First-principles data

revPBE run on Ru3Co2Al5 (P2/m), +1.5% uniaxial strain along [100], other dimensions held finished: near-Fermi-level density of states (DOS, window half-width ≈ 0.2 eV) = 0.650 states/eV per atom
AM05 run on W2GeSi3 (Cm), -2.4% biaxial strain in the (001) plane finished: near-Fermi-level density of states (DOS, window half-width ≈ 0.2 eV) = 0.119 states/eV per atom